[PBEsol] cubic GeTe [Fm-3m]: lattice parameter along the a axis = 5.905 Å, density = 6.461 g/cm^3, nearest-neighbor distance averaged over all atoms = 2.952 Å, minimum interatomic distance = 2.952 Å [lab value: a = 6.012 Å (β, cubic), density = 6.16 g/cm³ (cubic, 298 K)]
[MACE-MPA-0 (machine-learned potential)] ordered Li2HfMo0.5W0.5O6 [C2]: cell volume per atom = 12.8 Å³/atom
[optB88-vdW] Ti2ZnSi [Pmmm]: N(E) within ~0.2 eV of E_F = 0.797 states/eV per atom, average Fermi velocity = 2.902 10⁵ m/s
[PBEsol+D3(BJ)] ordered Ga0.6Al0.4P0.4As0.6(1 0 0) surface [Imm2], 8.0 Å slab: ionisation energy = 5.32 eV
[PBE] TiRuGe, (001) film, about 12 Å thick (on the ordered crystal's own axes), with W for the outermost Ti: N(E) within ~0.2 eV of E_F = 0.808 states/eV per atom
[PBEsol] HfC [P63mc], neutral vacancy on the C sublattice (site 2 of 2), 32-atom host supercell, C-rich regime (remark: doubtful: it includes the strain energy of another functional's geometry): formation energy = 2.07 eV
[PBE] Fe3Co2Ni [P-3m1], Cu incorporated on the Ni sublattice, 1 out of 6: N(E) within ~0.4 eV of E_F = 0.970 states/eV per atom, degree of spin polarisation around E_F = -69.14 %, net spin magnetization integrated over the cell = 73.74 μ_B, maximum local spin moment = 2.762 μ_B
[SCAN] ordered Hf0.25Zr0.5Ti0.25O2 [Cmmm], P incorporated on the O sublattice (next to 1 Hf and 2 Zr), 1 out of 16: net spin magnetization integrated over the cell = 1 μ_B, maximum local spin moment = 0.338 μ_B
[PBE] TaNbRe2Si8 [P-1]: N(E) within ~0.4 eV of E_F = 0.210 states/eV per atom, mixing enthalpy with respect to C2/m NbReSi4 and C2/m TaReSi4 = -0.195 meV atom⁻¹
[PBE] PtFe(10-10) surface [R-3m], 5.5 Å slab: WF = 4.83 eV
[PBE] NiCuAl2 [P4/mmm]: N(E) within ~0.2 eV of E_F = 0.232 states/eV per atom, isotropic shear modulus μ (Hill approximation) = 61.05 GPa, VRH Young's modulus = 159.5 GPa, elastic constant C11 = 175.5 GPa, elastic constant C12 = 119.9 GPa, elastic constant C13 = 119.1 GPa
[PBEsol] BaCa2S3 [P-3m1], As substituting for S (next to 6 Ca), 1 in 12: lattice parameter along the a axis = 4.197 Å, c-axis length = 10.16 Å, mean dopant-site bond length (CN = 6) = 2.944 Å, relative change in mean atomic volume = 1.473 %
[PBEsol] GeSi2C2Sn [I-4m2], (100) surface, 3.5 Å film: ionisation energy = 3.83 eV
[r2SCAN] TiSn2S6 [C2/m] (remark: doubtful): electron effective mass = 0.81 m₀
[MACE-MPA-0 (machine-learned potential)] Ti2CuAl [Pmmm], neutral Cu vacancy, 32-atom cell, from the pure elements: formation energy = 1.90 eV
[HSE06] BAlN2 [P3m1]: calculated E_g = 5.45 eV